DFT results

compound, system, theory, remark, result
a-SiO₂ with a surface OH coverage of 4.1 per nm², "reaction [C2H3O2]* + WCl5 → Cl* + [C2H3O2]WCl4 at a full inhibitor layer of acetic acid (bound by AcOH + OH* → C2H3O2* + H2O; 3.4 per nm²), A = 1.45 nm² per cell", r²SCAN+rVV10, not checked against measurements; an unconfirmed saddle; one patch of a glass that a learned potential made; the slab has a lower form, ΔE‡ relative to the separated reactants 0.46 eV; surface reaction barrier starting from the adsorbed state 1.76 eV
a-Si₃N₄ with an areal density of 4.3 per nm² for NH₂ and 4.3 per nm² for NH, "reaction N-[C6H12BO2]* + MoO2Cl2 → N-MoOCl2(O[C6H12BO2])* at a full inhibitor layer of pinacolborane (bound by HBpin + H* → BC6H12O2* + H2; 1.7 per nm²), A = 1.16 nm² per cell", optB88-vdW//r²SCAN+rVV10, not checked against measurements; its edge-sharing tetrahedra may be unusually reactive; one patch of a glass that a learned potential made; the slab has a lower form, ΔE‡ relative to the separated reactants 0.52 eV; surface reaction barrier starting from the adsorbed state 1.40 eV; energy change of reaction from isolated reactants to adsorbed products -0.72 eV
clean Ru(0001) surface, "reaction [C4H7O]* + Hf(NMe2)4 → NMe2* + [C4H7O]Hf(NMe2)3* (Hf(NMe2)4 = tetrakis(dimethylamido)hafnium) at a full inhibitor layer of butanal (bound by butanal → C4H7O* + ½ H2; 3.8 per nm²), less one molecule per cell,, A = 1.57 nm² per cell", rev-vdW-DF2//r²SCAN+rVV10, "not checked against measurements; from a constrained structure, not a true saddle", ΔE‡ relative to the separated reactants 0.00 eV; surface reaction barrier starting from the adsorbed state 0.55 eV
a-Al₂O₃ with a surface OH coverage of 7.2 per nm², "reaction [C5H7O2]* + Ru(EtCp)2 → EtCp* + [C5H7O2]Ru(EtCp)* (Ru(EtCp)2 = bis(ethylcyclopentadienyl)ruthenium) at a full inhibitor layer of acetylacetone (enol) (bound by Hacac + OH* → C5H7O2* + H2O; 3.6 per nm²), A = 1.11 nm² per cell", rev-vdW-DF2//r²SCAN+rVV10, "not checked against measurements; a surface atom is drawn up, over an unknown barrier; from a constrained structure, not a true saddle; one patch of a glass that a learned potential made; the slab has a lower form", ΔE‡ relative to the separated reactants 3.46 eV
pristine TiN(100), "reaction MoO2Cl2 → MoO2Cl* + Cl* at a full inhibitor layer of trimethoxy(phenyl)silane (bound by SiPh(OMe)3 → SiC8H11O2* + CH3O*; 1.1 per nm²), less one molecule per cell,, A = 1.78 nm² per cell", r²SCAN+rVV10, not checked against measurements, "ΔE‡ relative to the separated reactants -4.46 eV; surface reaction barrier starting from the adsorbed state 0.64 eV; inhibitor-induced shift in transition-state energy (inhibited minus uninhibited surface, each at its best site) -0.50 eV; energy change of reaction from isolated reactants to adsorbed products -4.83 eV"
a-HfO₂ with a surface OH coverage of 6.7 per nm², "reaction O-H* + Hf(MeCp)2Me(OMe) → O-Hf(MeCp)2(OMe)* + CH4 (Hf(MeCp)2Me(OMe) = methoxo(methyl)bis(methylcyclopentadienyl)hafnium) at a full inhibitor layer of acetylacetone (enol) (bound by Hacac + OH* → C5H7O2* + H2O; 3.3 per nm²), less one molecule per cell,, A = 1.19 nm² per cell", ωB97M-V//r²SCAN+rVV10, not checked against measurements; an unconfirmed saddle; one patch of a glass that a learned potential made, "ΔE‡ relative to the separated reactants 1.20 eV; surface reaction barrier starting from the adsorbed state 2.18 eV; inhibitor-induced shift in transition-state energy (inhibited minus uninhibited surface, each at its best site) 1.69 eV"